Compound, Symmetry, System, Method, Result
Sr2La2NaLiS2Se4, Amm2, -, B1WC, computed energy gap 2.69 eV
WAl, P63/mmc, on the lattice of TaAl, WC, N(E) within ~0.2 eV of EF 0.647 states/eV per atom; Fermi-surface average of vF 5.791 10⁵ m/s
NaLiSrSiO4, I-4, -2% biaxial strain in the (001) plane, r2SCAN, energy relative to the unstrained structure 4.617 meV per atom; mean in-plane stress (negative in compression) -3.079 GPa
HfPt2S5Se, P3m1, -, HSE06+D3(BJ), computed energy gap 0.25 eV
SnHgSeTe, P-6m2, -, r²SCAN+rVV10, N(E) within ~0.2 eV of EF 0.160 states/eV per atom
Zr4CdGa, I422, "+2% uniaxial strain along [110], other dimensions held", HSE06, lowest optical-branch frequency at the BZ center (negative for an imaginary mode) 96.63 cm⁻¹
Cs2KCuF6, Fm-3m, -, rev-vdW-DF2, computed energy gap 1.09 eV
CaRu2S4O2, C2, -, PBEsol, lowest optical-branch frequency at the BZ center (negative for an imaginary mode) 33.18 cm⁻¹
Al6N2P3As, P3m1, -, MACE-MPA-0 (machine-learned potential), ΔEf -0.63 eV atom⁻¹
Ti2AlC, R3m, -, WC, N(E) within ~0.2 eV of EF 0.357 states/eV per atom; Fermi-surface average of vF 4.051 10⁵ m/s
Ta2VSi2Ge, Cmmm, -, r2SCAN, N(E) within ~0.2 eV of EF 0.491 states/eV per atom; ħω_p (directional average) 6.126 eV; mean ρ0 × λ over crystal directions 9.175 10⁻¹⁶ Ω m²
MgAg2SiSe4, I-42m, -, rev-vdW-DF2, hole effective mass mh* harmonically averaged over directions 0.785 m_0
SrYZn2Ga2, P-3m1, -, PET-OMat-S (machine-learned potential), volume 22.9 Å³/atom
TiPd2Zn, I4/mmm, -, PET-OMAD-S (machine-learned potential), ΔEf -0.63 eV atom⁻¹
CaZnSn, F-43m, -, PBEsol, N(E) within ~0.2 eV of EF 0.137 states/eV per atom; G_Hill 33.69 GPa; aggregate Young's modulus Y (VRH) 82.59 GPa; c11 99.78 GPa; c12 25.37 GPa; c44 31.53 GPa
Li2BeGeSe4, I-4, -, SCAN0, computed minimum direct band gap 4.110 eV